Computed values

CaTiO₃ perovskite ((111) film at -2% biaxial strain, space group P21/c, pseudocubic axes a ≤ b ≤ c) was studied in LDA (remark: the same calculation in r2SCAN+rVV10 missed its lab check; r2SCAN+rVV10 missed a lab check of how strain shifts anatase's soft mode), where its a-axis soft-mode frequency equals 115 cm⁻¹, its soft-mode frequency along the b axis equals 118 cm⁻¹, its c-axis soft-mode frequency equals 118 cm⁻¹, its soft-mode fraction of the ionic dielectric tensor component ε_ion,aa equals 0.13, its soft-mode share of the b-axis lattice permittivity equals 0.10 and its soft-mode share of the c-axis lattice permittivity equals 0.10. Within LDA, the Ruddlesden-Popper phase Ca₂TiO₄ (stress-free, space group Pbca, the ideal Ruddlesden-Popper cell's axes a ≤ b) (remark: the same calculation in r2SCAN+rVV10 missed its lab check) is found to have an a-axis soft-mode frequency of 124 cm⁻¹, a soft-mode frequency along the b axis of 124 cm⁻¹, a c-axis soft-mode frequency of 271 cm⁻¹, a soft-mode fraction of the ionic dielectric tensor component ε_ion,aa of 0.25, a soft-mode share of the b-axis lattice permittivity of 0.25 and a soft-mode share of the c-axis lattice permittivity of 0.13. a coherent rutile TiO₂/HfO₂ multilayer with periodic (001) stacking (7 and 1 cation planes in turn, stress-free, space group Pmna, the ideal rutile cell's axes a ≤ b) was studied in PBEsol (remark: the same calculation in r2SCAN+rVV10 missed its lab check; undoped rutile TiO2 comes out much too soft), where its a-axis soft-mode frequency equals 46 cm⁻¹, its soft-mode frequency along the b axis equals 46 cm⁻¹, its c-axis soft-mode frequency equals 62 cm⁻¹, its soft-mode fraction of the ionic dielectric tensor component ε_ion,aa equals 0.21, its soft-mode share of the b-axis lattice permittivity equals 0.21 and its soft-mode share of the c-axis lattice permittivity equals 0.66. TiO₂ in its rutile form ((111) film clamped to the lattice of SnO2, space group Cc, the ideal rutile cell's axes a ≤ b) was studied in LDA (remark: the same calculation in r2SCAN+rVV10 missed its lab check; the cell is polar, so this may be a frozen ferroelectric's response; r2SCAN+rVV10 missed a lab check of how strain shifts anatase's soft mode; undoped rutile TiO2 comes out much too soft), where its a-axis soft-mode frequency equals 95 cm⁻¹, its soft-mode frequency along the b axis equals 95 cm⁻¹, its c-axis soft-mode frequency equals 93 cm⁻¹, its soft-mode fraction of the ionic dielectric tensor component ε_ion,aa equals 0.29, its soft-mode share of the b-axis lattice permittivity equals 0.29 and its soft-mode share of the c-axis lattice permittivity equals 0.59. Within LDA, perovskite CaTiO3 with 4 Hf for Ti in 8 formula units (one quasi-random cell, stress-free, space group P1, pseudocubic axes a ≤ b ≤ c) (remark: the same calculation in r2SCAN+rVV10 missed its lab check; the cell is polar, so this may be a frozen ferroelectric's response) is found to have an a-axis soft-mode frequency of 80 cm⁻¹, a soft-mode frequency along the b axis of 188 cm⁻¹, a c-axis soft-mode frequency of 132 cm⁻¹, a soft-mode fraction of the ionic dielectric tensor component ε_ion,aa of 0.11, a soft-mode share of the b-axis lattice permittivity of 0.12 and a soft-mode share of the c-axis lattice permittivity of 0.07. TiO₂ anatase ((112) film at +0.5% biaxial strain, space group C2/c, the ideal anatase cell's axes a ≤ b) was studied in LDA (remark: the same calculation in r2SCAN+rVV10 missed its lab check; r2SCAN+rVV10 missed a lab check of how strain shifts anatase's soft mode), where its a-axis soft-mode frequency equals 238 cm⁻¹, its soft-mode frequency along the b axis equals 238 cm⁻¹, its c-axis soft-mode frequency equals 344 cm⁻¹, its soft-mode fraction of the ionic dielectric tensor component ε_ion,aa equals 0.40, its soft-mode share of the b-axis lattice permittivity equals 0.40 and its soft-mode share of the c-axis lattice permittivity equals 1. anatase-type TiO₂ doped with 2 Ti-site Y and 2 O-site Cl per 8 formula units (lowest arrangement found, stress-free, space group P-1, the ideal anatase cell's axes a ≤ b) was studied in PBEsol (remark: the same calculation in r2SCAN+rVV10 missed its lab check; functionals give different forms of the anatase cell), where its a-axis soft-mode frequency equals 125 cm⁻¹, its soft-mode frequency along the b axis equals 57 cm⁻¹, its c-axis soft-mode frequency equals 57 cm⁻¹, its soft-mode fraction of the ionic dielectric tensor component ε_ion,aa equals 0.12, its soft-mode share of the b-axis lattice permittivity equals 0.16 and its soft-mode share of the c-axis lattice permittivity equals 0.14. Within r²SCAN+rVV10, perovskite SrTiO₃:Ba (3 Ba_Sr per 4 f.u.) (lowest arrangement found, (110) film at +2% biaxial strain, space group Pm, pseudocubic axes a ≤ b) (remark: this method missed its lab check; for one orientation of the dopants; the cell is polar, so this may be a frozen ferroelectric's response; r2SCAN+rVV10 missed a lab check of how strain shifts anatase's soft mode; omits the quantum motion that keeps real SrTiO3 non-polar) is found to have an a-axis soft-mode frequency of 172 cm⁻¹, a soft-mode frequency along the b axis of 172 cm⁻¹, a c-axis soft-mode frequency of 163 cm⁻¹, a soft-mode fraction of the ionic dielectric tensor component ε_ion,aa of 0.11, a soft-mode share of the b-axis lattice permittivity of 0.11 and a soft-mode share of the c-axis lattice permittivity of 0.19. rutile TiO2 with 1 La for Ti and 1 Cl for O in 8 formula units (lowest arrangement found, stress-free, space group Imm2, the ideal rutile cell's axes a ≤ b) was studied in r²SCAN+rVV10 (remark: this method missed its lab check; the cell is polar, so this may be a frozen ferroelectric's response; undoped rutile TiO2 comes out much too soft), where its a-axis soft-mode frequency equals 80 cm⁻¹, its soft-mode frequency along the b axis equals 80 cm⁻¹, its c-axis soft-mode frequency equals 210 cm⁻¹, its soft-mode fraction of the ionic dielectric tensor component ε_ion,aa equals 0.25, its soft-mode share of the b-axis lattice permittivity equals 0.25 and its soft-mode share of the c-axis lattice permittivity equals 0.28. Within r²SCAN+rVV10, anatase-type TiO₂ doped with 1 Ti-site Bi and 1 O-site F per 8 formula units (lowest arrangement found, stress-free, space group Cm, the ideal anatase cell's axes a ≤ b) (remark: this method missed its lab check; functionals give different space groups; the cell is polar, so this may be a frozen ferroelectric's response) is found to have an a-axis soft-mode frequency of 258 cm⁻¹, a soft-mode frequency along the b axis of 43 cm⁻¹, a c-axis soft-mode frequency of 110 cm⁻¹, a soft-mode fraction of the ionic dielectric tensor component ε_ion,aa of 0.13, a soft-mode share of the b-axis lattice permittivity of 0.55 and a soft-mode share of the c-axis lattice permittivity of 0.10. GdScO₃ perovskite (stress-free, space group Pnma, pseudocubic axes a ≤ b ≤ c) was studied in PBEsol (remark: the same calculation in r2SCAN+rVV10 missed its lab check), where its a-axis soft-mode frequency equals 168 cm⁻¹, its soft-mode frequency along the b axis equals 168 cm⁻¹, its c-axis soft-mode frequency equals 128 cm⁻¹, its soft-mode fraction of the ionic dielectric tensor component ε_ion,aa equals 0.27, its soft-mode share of the b-axis lattice permittivity equals 0.27 and its soft-mode share of the c-axis lattice permittivity equals 0.60. rutile-structured TiO₂ with Ta-for-Ti and N-for-O substitutions (2 and 2, respectively, per 8-f.u. supercell) (lowest arrangement found, stress-free, space group P1, the ideal rutile cell's axes a ≤ b) was studied in LDA (remark: the same calculation in r2SCAN+rVV10 missed its lab check; undoped rutile TiO2 comes out much too soft), where its a-axis soft-mode frequency equals 46 cm⁻¹, its soft-mode frequency along the b axis equals 151 cm⁻¹, its c-axis soft-mode frequency equals 184 cm⁻¹, its soft-mode fraction of the ionic dielectric tensor component ε_ion,aa equals 0.11, its soft-mode share of the b-axis lattice permittivity equals 0.49 and its soft-mode share of the c-axis lattice permittivity equals 0.55. Within r²SCAN+rVV10, TiO₂ (anatase, 8 f.u. cell, 1 Hf in place of Ti) ((101) film at +2% biaxial strain, space group P1, the ideal anatase cell's axes) (remark: this method missed its lab check; the cell is polar, so this may be a frozen ferroelectric's response; r2SCAN+rVV10 missed a lab check of how strain shifts anatase's soft mode) is found to have an a-axis soft-mode frequency of 111 cm⁻¹, a soft-mode frequency along the b axis of 85 cm⁻¹, a c-axis soft-mode frequency of 292 cm⁻¹, a soft-mode fraction of the ionic dielectric tensor component ε_ion,aa of 0.23, a soft-mode share of the b-axis lattice permittivity of 0.15 and a soft-mode share of the c-axis lattice permittivity of 0.21. Within LDA, a superlattice of alternating (110) layers of rock-salt MgO and CaO (1 and 1 cation planes in turn, stress-free, space group P4/mmm, pseudocubic axes a ≤ b) (remark: the same calculation in r2SCAN+rVV10 missed its lab check) is found to have an a-axis soft-mode frequency of 153 cm⁻¹, a soft-mode frequency along the b axis of 153 cm⁻¹, a c-axis soft-mode frequency of 138 cm⁻¹, a soft-mode fraction of the ionic dielectric tensor component ε_ion,aa of 0.91, a soft-mode share of the b-axis lattice permittivity of 0.91 and a soft-mode share of the c-axis lattice permittivity of 0.95. the Ruddlesden-Popper phase Ca₃Ti₂O₇ ((001) film at -2% biaxial strain, space group Cmc21, the ideal Ruddlesden-Popper cell's axes a ≤ b) was studied in LDA (remark: the same calculation in r2SCAN+rVV10 missed its lab check; the cell is polar, so this may be a frozen ferroelectric's response; r2SCAN+rVV10 missed a lab check of how strain shifts anatase's soft mode), where its a-axis soft-mode frequency equals 118 cm⁻¹, its soft-mode frequency along the b axis equals 118 cm⁻¹, its c-axis soft-mode frequency equals 229 cm⁻¹, its soft-mode fraction of the ionic dielectric tensor component ε_ion,aa equals 0.13, its soft-mode share of the b-axis lattice permittivity equals 0.13 and its soft-mode share of the c-axis lattice permittivity equals 0.14. Within LDA, TiO₂ (anatase, 8 f.u. cell, 5 Sn in place of Ti) (one quasi-random cell, stress-free, space group P2, the ideal anatase cell's axes a ≤ b) (remark: the same calculation in r2SCAN+rVV10 missed its lab check) is found to have an a-axis soft-mode frequency of 258 cm⁻¹, a soft-mode frequency along the b axis of 258 cm⁻¹, a c-axis soft-mode frequency of 315 cm⁻¹, a soft-mode fraction of the ionic dielectric tensor component ε_ion,aa of 0.20, a soft-mode share of the b-axis lattice permittivity of 0.20 and a soft-mode share of the c-axis lattice permittivity of 0.16. W-doped anatase TiO₂ (2 W on Ti sites and 1 Ti vacancy per 8 formula units) (lowest arrangement found, stress-free, space group P2, the ideal anatase cell's axes a ≤ b) was studied in PBEsol (remark: the same calculation in r2SCAN+rVV10 missed its lab check; the cell is polar, so this may be a frozen ferroelectric's response), where its a-axis soft-mode frequency equals 93 cm⁻¹, its soft-mode frequency along the b axis equals 93 cm⁻¹, its c-axis soft-mode frequency equals 270 cm⁻¹, its soft-mode fraction of the ionic dielectric tensor component ε_ion,aa equals 0.11, its soft-mode share of the b-axis lattice permittivity equals 0.11 and its soft-mode share of the c-axis lattice permittivity equals 0.11. Within LDA, perovskite SrTiO₃:Ba (1 Ba_Sr per 4 f.u.) ((110) film clamped to the lattice of SrRuO3, space group Pmm2, pseudocubic axes a ≤ b) (remark: the same calculation in r2SCAN+rVV10 missed its lab check; functionals give different space groups; for one orientation of the dopants; the cell is polar, so this may be a frozen ferroelectric's response; r2SCAN+rVV10 missed a lab check of how strain shifts anatase's soft mode; omits the quantum motion that keeps real SrTiO3 non-polar) is found to have an a-axis soft-mode frequency of 77 cm⁻¹, a soft-mode frequency along the b axis of 77 cm⁻¹, a c-axis soft-mode frequency of 63 cm⁻¹, a soft-mode fraction of the ionic dielectric tensor component ε_ion,aa of 0.51, a soft-mode share of the b-axis lattice permittivity of 0.51 and a soft-mode share of the c-axis lattice permittivity of 0.96. B1 MgO with 4 substitutional Be on the Mg sublattice per 16-formula-unit supercell (one quasi-random cell, (001) film clamped to the lattice of TiN, space group P1, pseudocubic axes a ≤ b) was studied in LDA (remark: the same calculation in r2SCAN+rVV10 missed its lab check; r2SCAN+rVV10 missed a lab check of how strain shifts anatase's soft mode), where its a-axis soft-mode frequency equals 383 cm⁻¹, its soft-mode frequency along the b axis equals 383 cm⁻¹, its c-axis soft-mode frequency equals 503 cm⁻¹, its soft-mode fraction of the ionic dielectric tensor component ε_ion,aa equals 0.10, its soft-mode share of the b-axis lattice permittivity equals 0.14 and its soft-mode share of the c-axis lattice permittivity equals 0.10. Within PBEsol, rutile-type TiO₂ with 2 substitutional La on the Ti sublattice and 1 vacancy on the O sublattice per 8-formula-unit cell (lowest arrangement found, (101) film clamped to the lattice of SnO2, space group P1, the ideal rutile cell's axes) (remark: the same calculation in r2SCAN+rVV10 missed its lab check; the rutile cell is probably only metastable; the rutile cell is partly reconstructed; for one orientation of the dopants; r2SCAN+rVV10 missed a lab check of how strain shifts anatase's soft mode; undoped rutile TiO2 comes out much too soft) is found to have an a-axis soft-mode frequency of 162 cm⁻¹, a soft-mode frequency along the b axis of 212 cm⁻¹, a c-axis soft-mode frequency of 98 cm⁻¹, a soft-mode fraction of the ionic dielectric tensor component ε_ion,aa of 0.18, a soft-mode share of the b-axis lattice permittivity of 0.12 and a soft-mode share of the c-axis lattice permittivity of 0.10. Within r²SCAN+rVV10, a coherent rutile TiO₂/GeO₂ multilayer with periodic (110) stacking (3 and 1 cation planes in turn, stress-free, space group Pmmm, the ideal rutile cell's axes a ≤ b) (remark: this method missed its lab check; undoped rutile TiO2 comes out much too soft) is found to have an a-axis soft-mode frequency of 171 cm⁻¹, a soft-mode frequency along the b axis of 171 cm⁻¹, a c-axis soft-mode frequency of 76 cm⁻¹, a soft-mode fraction of the ionic dielectric tensor component ε_ion,aa of 0.44, a soft-mode share of the b-axis lattice permittivity of 0.44 and a soft-mode share of the c-axis lattice permittivity of 0.13. Within LDA, SrTiO₃ perovskite ((110) film at -0.5% biaxial strain, space group C2/m, pseudocubic axes a ≤ b) (remark: the same calculation in r2SCAN+rVV10 missed its lab check; functionals disagree on whether it's polar; r2SCAN+rVV10 missed a lab check of how strain shifts anatase's soft mode; omits the quantum motion that keeps real SrTiO3 non-polar) is found to have an a-axis soft-mode frequency of 69 cm⁻¹, a soft-mode frequency along the b axis of 82 cm⁻¹, a c-axis soft-mode frequency of 82 cm⁻¹, a soft-mode fraction of the ionic dielectric tensor component ε_ion,aa of 0.97, a soft-mode share of the b-axis lattice permittivity of 0.96 and a soft-mode share of the c-axis lattice permittivity of 0.98. BaZrO₃ perovskite ((001) film at -3% biaxial strain, space group I4/mcm, pseudocubic axes a ≤ b) was studied in LDA (remark: the same calculation in r2SCAN+rVV10 missed its lab check; r2SCAN+rVV10 missed a lab check of how strain shifts anatase's soft mode), where its a-axis soft-mode frequency equals 145 cm⁻¹, its soft-mode frequency along the b axis equals 145 cm⁻¹, its c-axis soft-mode frequency equals 144 cm⁻¹, its soft-mode fraction of the ionic dielectric tensor component ε_ion,aa equals 0.24, its soft-mode share of the b-axis lattice permittivity equals 0.24 and its soft-mode share of the c-axis lattice permittivity equals 0.95. the Ruddlesden-Popper phase Ca₂HfO₄ ((001) film at 0% biaxial strain, space group Pbca, the ideal Ruddlesden-Popper cell's axes a ≤ b) was studied in r²SCAN+rVV10 (remark: this method missed its lab check; r2SCAN+rVV10 missed a lab check of how strain shifts anatase's soft mode), where its a-axis soft-mode frequency equals 96 cm⁻¹, its soft-mode frequency along the b axis equals 96 cm⁻¹, its c-axis soft-mode frequency equals 194 cm⁻¹, its soft-mode fraction of the ionic dielectric tensor component ε_ion,aa equals 0.12, its soft-mode share of the b-axis lattice permittivity equals 0.12 and its soft-mode share of the c-axis lattice permittivity equals 0.23.